Simulation summary

1. K5IO6 [#8]: r2SCAN meta-GGA density 3.38 g/cm³, energy above competing phases -102 meV/atom, cohesive energy 3.25 eV/atom
2. RbW2I2Br5 [Fdd2]: r2SCAN+U calculated least direct gap 2.82 eV
3. PrPt3B (praseodymium platinum boride) [#99]: GGA-PBE formation energy -0.85 eV per atom
4. SbAs3Se6 [#8]: r2SCAN+rVV10 formation energy -0.14 eV per atom